r2SCAN+U+rVV10 gives NH$_4$Fe(SO$_4$)$_2$ [R3] a cell volume per atom of 9.8 Å³/atom. r2SCAN predicts that Sr2PdZn4Ge3 [P-4m2] has a cell volume per atom of 19.9 Å³/atom. r2SCAN+rVV10 predicts that Rb$_3$CuCd$_2$Cl$_9$ [P$\bar{3}$m1] has a cell volume per atom of 25.9 Å³/atom. r2SCAN predicts that Y$_6$Ga$_2$O [P2$_1$/c] has a cell volume per atom of 24.9 Å³/atom. r2SCAN gives NiGeSe [P2$_1$/c] a cell volume per atom of 16.7 Å³/atom. r2SCAN+rVV10 predicts that Sr$_6$Sb$_2$PS [P2$_1$/c] has a cell volume per atom of 35.1 Å³/atom. r2SCAN+rVV10 gives C$_{17}$H$_{18}$O$_3$ [P$\bar{1}$] a cell volume per atom of 8.9 Å³/atom. r2SCAN predicts that BaHg2F6 [P-31m] has a cell volume per atom of 19.2 Å³/atom. r2SCAN predicts that K$_2$Cd$_2$F$_7$ [Cmmm] has a cell volume per atom of 16.0 Å³/atom. r2SCAN predicts that MoSb$_2$ [C2/m] has a cell volume per atom of 21.5 Å³/atom. r2SCAN+rVV10 gives Ca4CeTh3As8 [R-3m] a cell volume per atom of 27.0 Å³/atom. r2SCAN gives Zr$_4$C$_2$SeS [P$\bar{6}$m2] a cell volume per atom of 16.0 Å³/atom. r2SCAN gives ScHf$_3$Co$_2$ [Pmc2$_1$] a cell volume per atom of 18.0 Å³/atom. r2SCAN predicts that KCrHfS$_4$ [Pm] has a cell volume per atom of 24.2 Å³/atom. r2SCAN predicts that SrPd6Sb4 [P-6m2] has a cell volume per atom of 19.9 Å³/atom. r2SCAN predicts that Cs$_2$LiRhH$_6$ [P$\bar{3}$m1] has a cell volume per atom of 16.7 Å³/atom.